MgTiO3, As substituting for O in a sheet, 1 in 18
functional: DFT-PBEsol
net spin magnetic moment per cell: 1 μ_B
maximum local spin moment: 0.354 μ_B

α-titanium nitride iodide, neutral N vacancy, 24 atoms per supercell
functional: PBE+D3(BJ)
remark: doubtful
net spin magnetic moment per cell: 0.099 μ_B
maximum local spin moment: 0.014 μ_B